Simulation summary

Within r²SCAN, CaMg6Ga (Amm2) is found to have a hyperbolic bandwidth of 0.00 eV and an average imaginary part of the interband relative permittivity (800–2500 nm) of 77. Zr₃TiIn intermetallic (Cmcm) was studied in r²SCAN, where its hyperbolic bandwidth equals 0.00 eV and its average imaginary part of the interband relative permittivity (800–2500 nm) equals 47. YIr3Zn2 (P6/mmm) was studied in r²SCAN, where its hyperbolic bandwidth equals 0.00 eV and its average imaginary part of the interband relative permittivity (800–2500 nm) equals 49. Within r²SCAN, strontium iridium platinum nitride (Sr₂IrPtN) (P4/mmm) is found to have a hyperbolic bandwidth of 0.40 eV and an average imaginary part of the interband relative permittivity (800–2500 nm) of 20. Mg₂Ga₉Sn intermetallic (P4/mmm) was studied in r²SCAN, where its hyperbolic bandwidth equals 0.00 eV and its average imaginary part of the interband relative permittivity (800–2500 nm) equals 119. Within r²SCAN, SrIn₃ intermetallic (Cmcm) is found to have a hyperbolic bandwidth of 0.00 eV and an average imaginary part of the interband relative permittivity (800–2500 nm) of 44. Within r²SCAN, BaCu₃Ga intermetallic (Imma) is found to have a hyperbolic bandwidth of 0.00 eV and an average imaginary part of the interband relative permittivity (800–2500 nm) of 41. Y₂Cu₅Zn₁₂ intermetallic (R3̄m) was studied in r²SCAN, where its hyperbolic bandwidth equals 0.00 eV and its average imaginary part of the interband relative permittivity (800–2500 nm) equals 62. Y₃Mg₃PtCuZn (P6̄) was studied in r²SCAN, where its hyperbolic bandwidth equals 0.00 eV and its average imaginary part of the interband relative permittivity (800–2500 nm) equals 38. Within r²SCAN, Mg3Al8 (C2/m) is found to have a hyperbolic bandwidth of 0.00 eV and an average imaginary part of the interband relative permittivity (800–2500 nm) of 65. strontium palladium germanide (Sr₂Pd₂Ge) (C2/c) was studied in r²SCAN, where its hyperbolic bandwidth equals 0.00 eV and its average imaginary part of the interband relative permittivity (800–2500 nm) equals 24. SrCuIn₄ intermetallic (Cmcm) was studied in r²SCAN, where its hyperbolic bandwidth equals 0.00 eV and its average imaginary part of the interband relative permittivity (800–2500 nm) equals 60.